Task: estimate the GGA-PBEsol result for Y4Ir7Pb6 (Im-3m, no. 229) (uniaxial strain ε = +1% along [001]).
Answer: DOS near EF (about ±0.4 eV) 0.412 states/eV per atom, ΔE vs. the undeformed cell 1.207 meV atom⁻¹ and σ_uniaxial (tensile > 0) 1.897 GPa

Task: estimate the r2SCAN+D3(BJ) result for TiTa2WS8 (P2/m, no. 10).
Answer: DOS near EF (about ±0.4 eV) 0.453 states/eV per atom, Voigt–Reuss–Hill shear modulus 34.62 GPa, isotropic Young's modulus in the Voigt–Reuss–Hill (VRH) scheme 83.86 GPa and VRH Poisson's ratio 0.211

Task: estimate the optPBE-vdW result for V3Rh2 (C2/c, no. 15).
Answer: DOS near EF (about ±0.4 eV) 1.170 states/eV per atom

Q: What does r²SCAN give for ScAuAl (P-62c, no. 190)?
A: The DOS near EF (about ±0.4 eV) is 0.424 states/eV per atom.